First-principles data

According to DFT-HSE06, Mo_Se in free-standing monolayer 2H-WSe₂ (remark: such sites, shapes and spins missed their lab check) has a net spin moment (charge -1) of 3 μB, a distance from the Mo atom to its nearest neighbour, W (charge -1) of 2.72 Å and a Bader charge of the Mo atom (charge -1) of 0.40 e. At the DFT-HSE06 level, tungsten adatom on a free-standing trigonal-prismatic (2H) WTe₂ monolayer (remark: the same atoms are lower as another defect; may be a broken-symmetry spin state; such sites, shapes and spins missed their lab check) shows a net spin moment (charge -1) of 5 μB. According to DFT-HSE06, a near-interfacial (V_O + NH) defect in a-SiO₂/a-InGaZnO₄ heterostructure model 2 (5.7 Å into the amorphous SiO2 from interface 1) (remark: one site in one model) has a net spin moment (charge state 0) of 0.00 μB. At the DFT-HSE06 level, an Ga3≡N• dangling bond near the Si₃N₄/polar GaN interfaces (1.1 Å into the GaN from interface 2, the N face, (000-1), of GaN against Si3N4) (remark: one site in one model) shows a net spin moment (charge state -1) of 0.00 μB, a length of the N atom's shortest bond, to Ga (charge state -1) of 1.842 Å and an intrinsic atomic orbital (IAO) charge of the N atom (charge state -1) of -0.93 e. According to DFT-HSE06, a Si dangling bond (backed by three Si, a centre of the Pb family) near the interface of Si(110)/SiO₂ system (1.0 Å into the Si from interface 1) (remark: one site in one model) has a net spin moment (charge state +1) of 0.00 μB, a length of the Si atom's shortest bond, to Si (charge state +1) of 2.316 Å and an intrinsic atomic orbital (IAO) charge of the Si atom (charge state +1) of 0.13 e. At the DFT-HSE06 level, V_O near the orthorhombic Hf₀.₅Zr₀.₅O₂(100)/amorphous SiO₂ interface (1.8 Å into the orthorhombic Hf0.5Zr0.5O2 from interface 1, at a site bonded to 2 Hf + 1 Zr) (remark: one site in one model) shows a net spin moment (charge state +1) of 1 μB, a shortest distance across the vacancy, Hf-Hf (charge state +1) of 3.50 Å and a largest Hirshfeld spin of one atom, on Zr (charge state +1) of 0.31 μB. According to DFT-HSE06, H interstitial near the amorphous Al₂O₃/amorphous InGaZnO₄ interface (6.5 Å into the amorphous InGaZnO4 from interface 2, bonded to 1 O at charge +1, bonded to 2 Zn at charge -1) (remark: one site in one model) has a net spin moment (charge state -1) of 0.00 μB, a length of the H atom's shortest bond, to Zn (charge state -1) of 1.584 Å and an intrinsic atomic orbital (IAO) charge of the H atom (charge state -1) of -0.51 e. At the rev-vdW-DF2 on r2SCAN+rVV10 geometries level, one NO molecule on a substrate-free single-layer h-BN nanosheet with a triangular N-centered tetravacancy lined by 6 O atoms in place of the original rim atoms (in its physisorption well on the way in) shows a net spin moment of 1 μB. At the DFT-HSE06 level, interstitial H near the interface of Al2O3 on GaN(0001) (4.6 Å into the amorphous Al2O3 from interface 2, the N face, (000-1), of GaN against Al2O3, bonded to 1 O at charge +1, bonded to 1 Al at charge -1) (remark: one site in one model) shows a net spin moment (charge state 0) of 1 μB, an intrinsic atomic orbital (IAO) charge of the H atom (charge state 0) of 0.07 e and a largest Hirshfeld spin of one atom, on H (charge state 0) of 0.48 μB. According to DFT-HSE06, an adatom of Pt on free-standing monolayer 1T-SnS2 (remark: such sites, shapes and spins missed their lab check) has a net spin moment (charge +2) of 0.0 μB, a distance from the Pt atom to its nearest neighbour, S (charge +2) of 2.25 Å, a height of the Pt atom above the sheet's outer atomic plane (charge +2) of 0.16 Å, a Bader charge of the Pt atom (charge +2) of 0.12 e, a net spin moment (charge +1) of 1 μB and a distance from the Pt atom to its nearest neighbour, S (charge +1) of 2.29 Å. According to DFT-HSE06, interstitial H near the interface of amorphous Al2O3 on amorphous InGaZn4O7 (4.0 Å into the amorphous Al2O3 from interface 1, bonded to 1 O at charge +1, bonded to 2 Al at charge -1) (remark: one site in one model) has a net spin moment (charge state +1) of 0.00 μB, a length of the H atom's shortest bond, to O (charge state +1) of 0.959 Å and an intrinsic atomic orbital (IAO) charge of the H atom (charge state +1) of 0.37 e. According to DFT-HSE06, the C interstitial near the SiO₂/4H-SiC(11̄00) interface (1.1 Å into the amorphous SiO2 from interface 1, bonded to 1 C + 1 O at charge +2, bonded to 1 O + 2 Si at charge -2) (remark: one site in one model; the defect moves or rebonds away from this site) has a net spin moment (charge state -2) of 0.00 μB, a length of the C atom's shortest bond, to O (charge state -2) of 1.213 Å and an intrinsic atomic orbital (IAO) charge of the C atom (charge state -2) of -0.14 e. According to DFT-HSE06, an O vacancy with 2 N in place of 2 O beside it near the interface of amorphous HfO2 on amorphous In2O3 (2.0 Å into the amorphous HfO2 from interface 1) (remark: one site in one model) has a net spin moment (charge state +1) of 1 μB and a largest Hirshfeld spin of one atom, on N (charge state +1) of 0.73 μB. According to DFT-HSE06, an In vacancy with added H near the interface of amorphous Al2O3 on amorphous In3GaZn2O8 (2.3 Å into the amorphous In3GaZn2O8 from interface 1) (remark: one site in one model; the defect moves or rebonds away from this site) has a net spin moment (charge state -2) of 0.00 μB, a length of the H atom's shortest bond, to O (charge state -2) of 1.024 Å and an intrinsic atomic orbital (IAO) charge of the H atom (charge state -2) of 0.34 e. According to DFT-HSE06, Cl on O's site in free-standing monolayer BiOCl (remark: the same atoms are lower as another defect; such sites, shapes and spins missed their lab check) has a net spin moment (charge +1) of 0.0 μB, a net spin moment (charge 0) of 1 μB and a net spin moment (charge -1) of 0.0 μB. At the rev-vdW-DF2 on r2SCAN+rVV10 geometries level, one O atom on free-standing monolayer h-BN with a single B vacancy (where it lands) shows a net spin moment of 1 μB. According to DFT-HSE06, near-interfacial V_O defect with one H atom added, a-HfO₂ on a-InGaZn₄O₇ (1.8 Å into the amorphous InGaZn4O7 from interface 1) (remark: one site in one model; the passivant doesn't stay bonded at the defect) has a net spin moment (charge state +3) of 0.00 μB, a length of the H atom's shortest bond, to O (charge state +3) of 1.001 Å and an intrinsic atomic orbital (IAO) charge of the H atom (charge state +3) of 0.36 e. According to DFT-HSE06, a Si vacancy near the interface of coherently strained Si₀.₇₅Ge₀.₂₅ on a Si(001) substrate (0.7 Å into the Si0.75Ge0.25 from interface 1, at a site bonded to 1 Ge + 3 Si) (remark: one site in one model) has a net spin moment (charge state 0) of 0.00 μB and a shortest distance across the vacancy, Si-Si (charge state 0) of 2.89 Å. According to DFT-HSE06, complex of one oxygen vacancy and 2 hydrogen atoms near the a-HfO₂/a-SiO₂ interface (0.3 Å into the amorphous HfO2 from interface 1) (remark: one site in one model; the passivant doesn't stay bonded at the defect) has a net spin moment (charge state +3) of 1 μB and a largest Hirshfeld spin of one atom, on Hf (charge state +3) of 0.42 μB. According to DFT-HSE06, vacant O site near the boundary between non-crystalline Al₂O₃ and non-crystalline SiO₂ (3.1 Å into the amorphous SiO2 from interface 1, at a site bonded to 2 Si) (remark: one site in one model) has a net spin moment (charge state 0) of 0.00 μB and a shortest distance across the vacancy, Si-Si (charge state 0) of 2.37 Å. According to DFT-HSE06, O at the S position paired with a vacancy of S across the layer in a free-standing 2H-MoS₂ monolayer (remark: such sites, shapes and spins missed their lab check) has a net spin moment (charge +1) of 1 μB, a distance from the O atom to its nearest neighbour, Mo (charge +1) of 2.00 Å, a Bader charge of the O atom (charge +1) of -1.15 e, a net spin moment (charge 0) of 0.0 μB, a distance from the O atom to its nearest neighbour, Mo (charge 0) of 2.02 Å and a Bader charge of the O atom (charge 0) of -1.09 e. According to DFT-HSE06, Cl_ad on free-standing monolayer PdSe₂ (pentagonal) (remark: such sites, shapes and spins missed their lab check) has a net spin moment (charge +1) of 0.0 μB, a distance from the Cl atom to its nearest neighbour, Se (charge +1) of 2.18 Å, a height of the Cl atom above the sheet's outer atomic plane (charge +1) of 1.84 Å, a Bader charge of the Cl atom (charge +1) of -0.29 e, a net spin moment (charge 0) of 1 μB and a distance from the Cl atom to its nearest neighbour, Pd (charge 0) of 2.44 Å. According to DFT-HSE06, a near-interface N vacancy in SiO₂/Si₃N₄ (0.3 Å into the amorphous Si3N4 from interface 2, at a site bonded to 3 Si) (remark: one site in one model) has a net spin moment (charge state 0) of 1 μB, a shortest distance across the vacancy, Si-Si (charge state 0) of 2.30 Å and a largest Hirshfeld spin of one atom, on Si (charge state 0) of 0.45 μB. At the DFT-HSE06 level, Pd_Mo in free-standing monolayer 2H-MoTe₂ (remark: may be a broken-symmetry spin state; such sites, shapes and spins missed their lab check) shows a net spin moment (charge -1) of 1 μB and a net spin moment (charge -2) of 0.0 μB.